Calculated properties

formula & symmetry & case & theory & result \\
\hline
Heusler Co2MnSi & Fm-3m & - & GGA-PBEsol & phonon-limited resistivity at 300 K along the best direction 10.57 μΩ cm; mean spin polarisation of a current that phonons alone scatter 100 %; size of the mean spin polarisation of a current that phonons alone scatter 100 %; largest spin polarisation along any direction of a current that phonons alone scatter 100 % \\
α-bismuth orthoniobate & - & - & r²SCAN & net moment 0.00 μB/atom \\
CuBe$_{2}$GaTe$_{4}$ & No. 121 & - & r²SCAN & lattice thermal conductivity along a at 300 K by the Boltzmann equation in r2SCAN 20.80 W/(m K); lattice thermal conductivity along b at 300 K by the Boltzmann equation in r2SCAN 20.80 W/(m K); lattice thermal conductivity along c at 300 K by the Boltzmann equation in r2SCAN 17.51 W/(m K); free path beyond which half of the heat is carried at 300 K by the Boltzmann equation in r2SCAN 154.9 nm; mean lattice thermal conductivity with one isotope of each element at 300 K by the Boltzmann equation in r2SCAN 20.87 W/(m K); share of the heat-carrying phonons' scattering that is by four-phonon collisions at 300 K by the Boltzmann equation in r2SCAN 10.7 % \\
Al4Se3 & Pnnm & (010) surface & r2SCAN+rVV10 & surface energy 0.36 J/m2 \\
CuPtSbS$_{3}$ & No. 19 & - & r²SCAN & density 6.68 g/cm³; energy above competing phases -13 meV/atom; cohesive energy 3.93 eV/atom \\
AgMg2InSe4 & Pmn21 & - & r2SCAN+rVV10 & bulk modulus 52 GPa \\
Mg2Pd3Au & Pmmm & no spin & r²SCAN & density 9.78 g/cm³; states at Fermi level 0.227 per eV per atom \\
Ni$_{2}$PtGa & No. 123 & - & r²SCAN & net moment 0.24 μB/atom \\
Cu3TaTe4 & P-43m & - & r2SCAN+rVV10 & bulk modulus 38 GPa \\
CsCl-type TiCo & - & NM calculation & r²SCAN & density 6.90 g/cm³; cohesive energy 4.95 eV/atom; states at Fermi level 1.413 per eV per atom \\
gallium sesquitelluride & No. 9 & - & r²SCAN & bulk modulus 27 GPa \\
ZnHPO$_{4}$·H$_{2}$O & No. 1 & - & HSE & theoretical least direct gap 6.58 eV \\